1. Au adatom on free-standing monolayer BiOCl: dielectric-dependent range-separated hybrid r2SCAN (remark: the same atoms are lower as another defect; such values missed their lab check) E(−/+) - E_VBM 3.66 eV, E_CBM - E(−/+) 1.28 eV, position of the +1/-1 defect transition level relative to E_vac -5.15 eV
2. low-density amorphous InGaZnO4 (5.24 g/cm³), O atom (neighbours Ga at 1.84 Å (which has 4 O), Ga at 1.88 Å (3 O), In at 2.07 Å (5 O); 2.97 Å from the defect) at an O vacancy (charge 0; the missing O was bonded to 1 In, 1 Ga and 1 Zn; nearest metals Ga at 1.5 Å, Zn at 1.7 Å, In at 2.3 Å, Zn at 3.0 Å and Zn at 3.2 Å), convolved with a 1 eV broadening function, energies calibrated on the observed peak of ZnO: r2SCAN with half a core hole (remark: such values missed their lab check; a learned potential made the glass; the structure isn't a minimum in HSE06) oxygen K-edge XAS onset (0.25 Mb cross-section threshold) 532.15 eV, O K-edge XAS centroid (528–548 eV) 539.01 eV, oxygen K-edge absorption peak energy (1st of 3 peaks) 534.8 eV, O K-edge XAS peak position (peak 2 of 3) 538.2 eV, E_peak (O K-edge absorption, peak 3 of 3) 543.0 eV
3. amorphous In-Ga-Zn oxide (In:Ga:Zn = 1:3:2), Ga atom (bonded to 4 O and 1 H; to 4 O without the defect; 1.79 Å from the defect) at an O vacancy holding two H (charge 0; as two H on metals; the missing O was bonded to 1 Ga and 3 Zn; nearest metals Zn at 1.7 Å, Zn at 2.0 Å, Ga at 2.3 Å, Zn at 2.9 Å and Ga at 3.2 Å): LAK on r2SCAN geometries (remark: such values missed their lab check; a learned potential made the glass) ⁷¹Ga quadrupolar coupling constant C_Q -20.5 MHz
4. one Cs atom on free-standing monolayer 1H-NbS2 with two S vacancies, one in each face and as close as they can be: r2SCAN+rVV10 on rev-vdW-DF2 geometries (remark: not checked against measurements; noisy, as this method makes the sheet falsely magnetic) through-plane migration barrier across the sheet from the landing site 4.91 eV
5. (2×1) Ge(100) with one hydrogen atom chemisorbed on each atom of the surface dimers, etch step (*Ge)2(*GeH)GeF + F2(g) → (*Ge)2GeF2 + *GeHF (F2 breaking the Ge-Ge dimer bond), simulation cell of 1.28 nm²: HSE06-D3(BJ)//r2SCAN+rVV10 (remark: its k-points omit Γ, so the gap may be too wide) calculated E_g of the thin slab before reaction, surface states included 1.75 eV, E_HOMO (slab, before reaction, vs. vacuum) -5.41 eV, slab LUMO energy vs. vacuum before the reaction step -3.66 eV, calculated electronic gap of the thin product slab (surface states included, no gas-phase products present) 1.84 eV, vacuum-referenced energy of the slab's highest occupied state after reaction and desorption of any volatile product -5.54 eV, lowest unoccupied energy level of the slab relative to vacuum after the reaction step and removal of any gaseous product -3.70 eV
6. copper in Fm-3m, (100) cleavage through a layer of substitutional Y on Cu sites, Y areal density 3.92 nm⁻², i.e. 1 per 4 in-plane primitive cells, uncharged cell, interlayer spacing 1.79 Å at the cut: r²SCAN (remark: not checked against measurements) relaxed work of separation W_sep (both surfaces combined) 2.20 J m-2
7. the transition state of the gas-phase protolysis SiH2FN(CH3)2 + HF → SiHF2N(CH3)2 + H2, singlet path: ωB97X-D3(BJ) interatomic distance of the nascent H-H bond 0.98 angstrom, MBO of the forming H–H bond 0.45
8. amorphous SiC:H with a hydrogen content of 42 at.% (simulation cell Si40C44H60), reaction Si-Si + H2S → Si-SH + H-Si of one molecule with one Si-Si bond, at one 2.4 Å bond picked for a low transition state, with the attacked Si bonded to 3 C and 1 Si, and the leaving Si to 3 C and 1 Si at angles of 96°, 101° and 118° to the bond, at the transition state: r2SCAN+rVV10 (remark: the glass is a bond-switching model; other bonds change too) attacked-Si Bader charge 2.62 e, q_Bader(leaving Si) 2.39 e, AIM charge on the sulfur atom from the reactant molecule -0.41 e, net atomic charge of the transferred H from Bader analysis -0.53 e
9. amorphous HfO2 with 6.7 F per nm², surface O atom (bonded to H and 3 Hf; 3.4 Å below the adsorbate-free surface's top heavy atom) beside reacted HF (split into F (on Hf) and H (on O)), coverage 0.84 per nm²: r2SCAN+rVV10 (remark: one small patch, and a learned potential made the glass; the surface is metastable, as it has a lower form; other products may be lower) d_O-H 0.97 angstrom, smallest bonded O–Hf distance 2.21 angstrom, O-Hf bond length (max) 2.43 angstrom
10. O/InP(110) with 2.0 O atoms nm⁻² adsorbed on the originally clean surface, surface area of 1.47 nm² per cell: HSE06//r2SCAN+rVV10 (remark: a rebuilt layer, which a real surface needn't reach; r2SCAN+rVV10 missed its lab check on level shifts) vacuum level shift relative to the unmodified surface, referenced to the electrostatic potential deep in the slab 0.00 eV
11. rhombohedral LAO, H_i–H_i center, charge state +2: r²SCAN average Bader charge of 2 O atoms 1.6 Å from the defect center -1.54 e, average Bader charge of 2 O atoms 2.1 Å from the defect center -1.49 e, average Bader charge of 2 La atoms 2.2 Å from the defect center 2.12 e, average Bader charge of 2 Al atoms 2.7 Å from the defect center 2.52 e, average Bader charge of 2 Al atoms 2.8 Å from the defect center 2.51 e, average Bader charge of 2 O atoms 3.2 Å from the defect center -1.56 e
12. bare rutile SnO2(110), ordered monolayer of the thiol C7H8S (R-SH → RS* + H*, R = benzyl, H* on a surface anion), 3.11 molecules per nm², 2 per cell: optB88-vdW on rev-vdW-DF2 geometries (remark: not checked against measurements; sensitive to the slab's thickness) reaction energy per molecule relative to the uncoated surface and gas-phase molecules (negative = favorable) -2.34 eV
13. bare Ir(111) substrate, ordered monolayer of the alcohol C18H38O (R-OH → RO* + ½ H2, R = octadecyl), surface density 3.93 molecules per nm², 1 in each cell: BEEF-vdW on rev-vdW-DF2 geometries (remark: not checked against measurements) WF of the uncoated surface 5.71 eV
14. w-Al0.86Sc0.14N(0001) capacitor (Al(111) electrodes, shorted, V = 0), single-domain ordered-alloy slab with 8 cation planes, minority cations forming zigzag chains, fcc aluminum strained to fit the slab, atomically abrupt interfaces: TASK on r2SCAN+rVV10 geometries (remark: the same calculation in r2SCAN+rVV10 missed its lab check; an electrode reconstructed; includes any change in the interface's bonding) ferroelectric modulation of the electron barrier height (polarisation away from minus towards the electrode) -0.30 eV
15. clean MgO(100) surface, surface Mg atom (bonded to 3 O, and to Cl of the adsorbate; 0.4 Å above the adsorbate-free surface's top heavy atom) beside the adsorbed product of the step TiCl4 → TiCl3* + Cl*, areal coverage of 0.71 per square nanometer: r2SCAN ΔSCF on r2SCAN+rVV10 geometries (remark: its lab check passed, but had no case like this; the product may have lower forms) Mg 2p3/2 core-level shift with respect to the substrate line 0.52 eV, Mg 2p3/2 XPS shift due to initial-state effects, measured from the substrate's own peak 0.34 eV, core-hole screening contribution to the Mg 2p3/2 BE shift relative to the substrate signal 0.18 eV
16. amorphous multicomponent oxide with In, Ga and Zn cations in a mole ratio of 1:1:2, Ga atom (bonded to 4 O at 1.80 to 1.90 Å), defect-free quenched configuration #7: LAK on r2SCAN geometries (remark: such values missed their lab check; a learned potential made the glass; the sign means little, as η is near 1) ⁷¹Ga quadrupolar coupling constant C_Q 13.8 MHz
17. SiF4 adsorbed on a free monolayer of WS2, coverage 0.72 per nm², intact: HSE06-D3//r2SCAN+rVV10 (remark: not checked against measurements) adsorption energy (negative if bound) -0.34 eV
18. the gas-phase addition Mo((CH3)3CN)2Cl2 + BH3 → MoH(BH2NC(CH3)3)((CH3)3CN)Cl2: transition-state theory with Eckart tunneling on PBE0-D3(BJ)//ωB97X-D3(BJ) (remark: not checked against measurements; in ωB97M-V at 300 °C it's limited by collisions, so only an upper bound; overstated, as the saddle lies below the reactants; may be far slower at low pressure) log10 of the high-pressure-limit rate constant (cm³ molecule⁻¹ s⁻¹) at 100 °C -9.2, log10 of the high-pressure-limit rate constant (cm³ molecule⁻¹ s⁻¹) at 200 °C -9.2, log10 of the high-pressure-limit rate constant (cm³ molecule⁻¹ s⁻¹) at 300 °C -9.1, log10 of the high-pressure-limit rate constant (cm³ molecule⁻¹ s⁻¹) at 400 °C -9.1
19. V on W's site in amorphous W64B20N16, mean over sites: RPBE on r2SCAN geometries (remark: not checked against measurements; a learned potential made the glass; sites were chosen for an easy hop of the host's atom) solute–vacancy binding energy for an adjacent W vacancy (positive = attraction) -0.06 eV, vacancy-mediated migration barrier into an adjacent W vacancy 0.65 eV, ΔE_a vs W self-diffusion, vacancy hop (barrier difference − binding) -0.05 eV
20. the reaction Ru(C2H5)Cp(CO)2* → Ru(C2H5)Cp(CO)* + CO* on Ru(0001) precovered with 7.5 CO per nm², 1.59 nm² cell: harmonic transition-state theory on RPBE//rev-vdW-DF2 (remark: may be too fast, as any rise to the separated fragments isn't counted) common logarithm of the reaction probability per surface collision from the gas phase at 300 °C, layer blocking not included -24.1
21. bare θ-TaN(0001), ending in Ta, surface Ta atom (bonded to 3 N, and to N of the adsorbate; 0.1 Å above the adsorbate-free surface's top heavy atom) beside reacted SiMe2(NMe2)2 (split into C4H12NSi (on Ta) and C2H6N (on Ta)), areal coverage of 1.12 per square nanometer: r2SCAN+rVV10 (remark: the surface is metastable, as it has a lower form; other products may be lower) smallest bonded Ta–N distance 2.28 angstrom, Ta-N bond length (max) 2.30 angstrom, length of the Ta-N bond to the adsorbed species 2.30 angstrom
22. hydroxylated hexagonal La2O3(0001), with 10.0 OH per nm², reaction O-TaCl4* + H2O → O-TaCl3(OH)* + HCl (co-reactant's ligand exchange; following O-H* + TaCl5 → O-TaCl4* + HCl; the grafted Ta is bonded to two O of the surface; one surface proton has also moved), 1.20 nm² cell: transition-state theory on rev-vdW-DF2//r2SCAN+rVV10 (remark: r2SCAN+rVV10 missed its lab check on barriers; a lower path may exist; the products lie above the transition state; the saddle may be that of another motion) log10 of the rate coefficient in s⁻¹ for crossing the barrier out of the adsorbed state at 300 °C 8.7, log10 of the rate coefficient in s⁻¹ for crossing the barrier out of the adsorbed state at 400 °C 9.5
23. titania in P42/mnm, rutile-type, tension parallel to [100] (other stress components fully relaxed): GGA-PBEsol (remark: not checked against measurements; in r2SCAN an instability sets in before the peak) engineering tensile strain at peak stress 27.5 %
24. gas-phase ligand-exchange reaction Rh(CH2CHCH2)(CO)2 + Ga(CH3)3 → Rh(CH3)(CO)2 + Ga(CH2CHCH2)(CH3)2: PBE0-D3(BJ)//ωB97X-D3(BJ) (remark: not checked against measurements) ΔH of reaction at 298 K 160.1 kJ mol⁻¹